Simulation summary

| formula | symmetry | method | remark | mixing energy relative to Ni<sub>4</sub>AgCuIn<sub>2</sub> and Pd<sub>4</sub>AgCuIn<sub>2</sub> in the Pm structure [meV per atom] |
|---|---|---|---|---|
| Ni<sub>3</sub>Pd<sub>5</sub>Ag<sub>2</sub>Cu<sub>2</sub>In<sub>4</sub> | Cm | AM05 | doubtful: it includes the strain energy of another functional's geometry | 11.33 |